DFT results

| Formula | Space group | Case | Functional | Remark | Result |
|---|---|---|---|---|---|
| alpha-Al2O3 | R-3c | interstitial O next to interstitial O, charge +1, spin 1/2, about C1 symmetry, nucleus: Al with 5 O at 1.77 to 2.11 Å, 2.48 Å from the atom with the most spin | r2SCAN on HSE06 geometries | the sign means little, as η is near 1 | quadrupole coupling eQVzz/h of ²⁷Al -7.25 MHz |
| wurtzite AlN | - | Cl_N, charge +1, spin 1/2, about Cs symmetry, nucleus: Al with 4 N at 1.86 to 1.90 Å, 4.91 Å from the atom with the most spin, mean of 2 alike | r2SCAN on HSE06 geometries | - | quadrupole coupling eQVzz/h of ²⁷Al 2.44 MHz; net spin on the atom (in its Voronoi cell) 0.011 electrons |